bcc In by r2SCAN -> occupation n_5s per In atom 1.3, EF-referenced center of mass of the occupied In 5s partial DOS -4.45 eV, occupation n_5p per In atom 1.7, EF-referenced center of mass of the occupied In 5p partial DOS -3.56 eV
CrPt6Sn (P4/mmm, no. 123) by r2SCAN -> occupation n_5p per Sn atom 2.5, EF-referenced center of mass of the occupied Sn 5p partial DOS -5.27 eV
La4Zn2Al (R-3m, no. 166) by r2SCAN -> occupation n_3p per Al atom 2.1, EF-referenced center of mass of the occupied Al 3p partial DOS -1.43 eV
NbZnAl2 (I-4m2, no. 119) by r2SCAN -> occupation n_4d per Nb atom 4.8, EF-referenced center of mass of the occupied Nb 4d partial DOS -1.83 eV, occupation n_3d per Zn atom 9.9, EF-referenced center of mass of the occupied Zn 3d partial DOS -7.16 eV, occupation n_3p per Al atom 2.3, EF-referenced center of mass of the occupied Al 3p partial DOS -3.23 eV
NbPOCl8 (Pnma, no. 62) by r2SCAN+rVV10 -> occupation n_3p per Cl atom 5.2, occupied Cl 3p band center relative to the valence band maximum -1.94 eV
Pd9CuIn2 (P4/mmm, no. 123) by r2SCAN -> occupation n_5p per In atom 1.9, EF-referenced center of mass of the occupied In 5p partial DOS -3.71 eV
CuGaW2O8 (C2/c, no. 15) by r2SCAN -> occupation n_3d per Cu atom 9.6, occupied Cu 3d band center relative to the valence band maximum -0.86 eV, occupation n_4s per Ga atom 0.5, occupied Ga 4s band center relative to the valence band maximum -8.83 eV, occupation n_4p per Ga atom 0.7, occupied Ga 4p band center relative to the valence band maximum -7.01 eV
C17H17BrO4 (P-1, no. 2) by r2SCAN+rVV10 -> occupation n_4p per Br atom 5.0, occupied Br 4p band center relative to the valence band maximum -2.37 eV